Calculated properties

## methylated a-SiO2 slab modeling SiOCH, bearing 2.8 Si-CH3 groups and 1.4 OH groups per nm², H2 adsorbed on a full inhibitor layer of methanesulfonic acid (bound by MeSO3H + OH* → CH3SO3* + H2O; 0.7 per nm²), slab cell with a surface area of 1.45 nm²
rev-vdW-DF2//r2SCAN+rVV10 results
remark: r2SCAN+rVV10 missed its lab check on layers' densities and losses; one patch of a glass that a learned potential made; the slab may have a lower form
E_ads of the molecule (negative = bound): -0.10 eV

## bare TiN(100) slab, tricarbonyl(2,3-dimethylbutadiene)ruthenium adsorbed on a full inhibitor layer of trimethoxy(propyl)silane (bound by Si(nPr)(OMe)3 → SiC5H13O2* + CH3O*; 1.7 per nm²), less one molecule per cell,, slab cell with a surface area of 1.78 nm²
r2SCAN+rVV10 results
remark: not checked against measurements
E_ads of the molecule (negative = bound): -1.71 eV